Calculated properties

tetragonal Zn<sub>2</sub>GeSiAs<sub>4</sub> in I-42m, no. 121, hole carriers | HSE06 + spin-orbit coupling | Seebeck coefficient at 600 K (doping 1e+18 per cm³): 239 μV/K | Seebeck coefficient at 600 K (doping 1e+19 per cm³): 335 μV/K | Seebeck coefficient at 600 K (doping 1e+20 per cm³): 179 μV/K | Seebeck coefficient at 600 K (doping 1e+21 per cm³): 73 μV/K